Calculated properties

[r²SCAN] orthorhombic In₃Ga₃As₂Sb₄ (C222, No. 21), 1 + 1 superlattice: mean bond length at the In site for 6-fold coordination = 3.040 Å
[r²SCAN] monoclinic Ni₄In₃Sn₃ (P2/c, No. 13), 2 + 2 superlattice: mean bond length at the In site for 6-fold coordination = 2.757 Å, mean bond length at the Sn site for 6-fold coordination = 2.709 Å